Calculated properties

- MnPt2AsF3 [P-1]: r²SCAN+rVV10 volume 15.4 Å³ per atom
- CuC₅ [P3̄m1]: r²SCAN+rVV10 volume 9.2 Å³ per atom